First-principles data

We ran r2SCAN meta-GGA on Cs2ThI6 (Fm-3m) and found that its B_0 is 9 GPa. We ran MACE-MPA-0 (machine-learned potential) on CsCdAs3O6 (R3) and found that its B_0 is 21 GPa. When Ir5GaAl4 (P4/mmm) is calculated with r2SCAN meta-GGA, the B_0 is 250 GPa. When LaCuP (P63/mmc) (with the lattice vectors of LaPdP) is calculated with r2SCAN meta-GGA, the B_0 is 75 GPa. When Pb3Sn2CdS6 (C2/m) is calculated with DFT (PBEsol), the B_0 is 60 GPa. When Zr2CdAl (P4/mmm) is calculated with SevenNet-l3i5 (machine-learned potential), the B_0 is 91 GPa. We ran MACE-MPA-0+D3(BJ) (machine-learned potential) on SnGa4O7 (Pc) and found that its B_0 is 46 GPa. When RePd5Sn (P4/mmm) is calculated with PET-OMat-S (machine-learned potential), the B_0 is 152 GPa. When ZrCuAl (Imma) is calculated with HSE06 hybrid DFT, the B_0 is 121 GPa. When BaYAs (I4/mmm) is calculated with PET-MAD-S 1.6 (machine-learned potential), the B_0 is 42 GPa. We ran DFT (PBEsol) on Ti5In3 (Cmmm) and found that its B_0 is 110 GPa. When Y4P3Bi (Pm-3m) is calculated with r2SCAN meta-GGA, the B_0 is 80 GPa.